We ran HSE06 hybrid DFT on Rb4NaCe3S8 (R-3m) and found that its highest Ce on-site moment magnitude within atom-centered spheres is 0.99 Bohr magnetons.
We ran HSE06 hybrid DFT on SrZnIO6 (P312) and found that its highest O on-site moment magnitude within atom-centered spheres is 0.27 Bohr magnetons and its highest Zn on-site moment magnitude within atom-centered spheres is 0.11 Bohr magnetons.